Computed values

compound & case & theory & remark & result \\
\hline
vacuum-separated Hf$_{0.5}$Zr$_{0.5}$O$_2$ (001) slab containing 6 cation layers and constructed from the monoclinic structure (space group P21/c) & planes alternating Hf and Zr, 2×1 in-plane supercell, unpassivated, 2 Sc substituting Hf plus 1 O vacancy per 53 Å² surface cell, dopants mid-film & r2SCAN on r2SCAN+rVV10 geometries & not checked against measurements & Sc substitution energy, bixbyite-structure Sc$_2$O$_3$ consumed and monoclinic HfO$_2$ produced 0.652 eV per Sc \\
vacuum-separated HfO$_2$ (001) slab containing 6 cation layers and constructed from the monoclinic structure (space group P21/c) & p(2×1), clean surfaces, 2 substitutional Sc at Hf sites with 1 O vacancy per 53 Å² cell, dopants in the surface cation layer & r2SCAN on r2SCAN+rVV10 geometries & not checked against measurements & Sc substitution energy, bixbyite-structure Sc$_2$O$_3$ consumed and monoclinic HfO$_2$ produced -0.128 eV per Sc; doping-induced shift of the dopant-side vacuum level relative to the far-side vacuum level -0.26 eV \\